DFT results

Calculations on SiH3CH3* → SiH2CH3* + H* on Ni/Si-terminated NiSi(111) with 1.7 preadsorbed CH2CHCH2 per nm² (surface cell area 1.16 nm²) with optB88-vdW//rev-vdW-DF2 (remark: the same calculation in rev-vdW-DF2 missed its lab check on clean surfaces' barriers) yield an activation barrier from the adsorbed reactant of 0.15 eV, a reverse activation barrier from the separately adsorbed products of 1.34 eV, an energy of the transition state relative to the gas-phase reactant of -0.26 eV and an energy of the transition state less that on the clean surface, both relative to the gas of -0.13 eV. With optB88-vdW//rev-vdW-DF2, we obtain for Mo(PF3)6* → Mo(PF3)5* + PF3* on silicon-terminated tetragonal MoSi2(112) with 3.6 preadsorbed CH3/nm² (surface cell area 1.65 nm²) (remark: the same calculation in rev-vdW-DF2 missed its lab check on clean surfaces' barriers; the barrier may be too high, as the path starts above the reactants' lowest state; only an estimate, as no saddle converged) an activation barrier from the adsorbed reactant of 1.74 eV, an energy of the transition state relative to the gas-phase reactant of 0.91 eV and an energy of the transition state less that on the clean surface, both relative to the gas of 0.40 eV. With r2SCAN+rVV10//rev-vdW-DF2, we obtain for the elementary step CN* -> C* + N* on the Ir(100) surface (remark: the same calculation in rev-vdW-DF2 missed its lab check) an activation barrier from the adsorbed reactant of 1.62 eV. Calculations on HCHO* dissociation to HCO* + H* on Cl/Rh(111) with 6.0 Cl atoms/nm² (surface cell area 1.01 nm²) with RPBE//rev-vdW-DF2 yield an activation barrier from the adsorbed reactant of 0.36 eV, a reverse activation barrier from the separately adsorbed products of 0.63 eV and an energy of the transition state less that on the clean surface, both relative to the gas of 0.60 eV. Calculations on the reaction AlCpI* → AlI* + (Cp)* on Al-terminated NiAl(100) with optB88-vdW//rev-vdW-DF2 (remark: the same calculation in rev-vdW-DF2 missed its lab check; an adsorbate's ring lies on the surface, and has nearly left its metal; the barrier may be far too high, as the path may not begin at the reactant's lowest pose; further bonds break past the saddle) yield an activation barrier from the adsorbed reactant of 0.54 eV. With rev-vdW-DF2, we obtain for Al(N(CH3)2)2(EtCp)_ads → Al(N(CH3)2)(EtCp)_ads + N(CH3)2_ads on the Al/Ru-terminated RuAl (110) surface (remark: this method missed its lab check; an adsorbate's ring lies on the surface, and has nearly left its metal) an activation barrier from the adsorbed reactant of 1.24 eV. Calculations on the reaction CH2C(C)NH2* → CHC(C)NH2* + H* on Co/Si-terminated CoSi2(110) with RPBE//rev-vdW-DF2 yield an activation barrier from the adsorbed reactant of 0.32 eV. With r2SCAN+rVV10//rev-vdW-DF2, we obtain for Al(CH3)F(ads) → AlF(ads) + CH3(ads) on Ni2Al3(10-11) with Al termination (remark: the same calculation in rev-vdW-DF2 missed its lab check; the barrier may be too low, as DFT didn't follow the whole path) an activation barrier from the adsorbed reactant of 0.52 eV.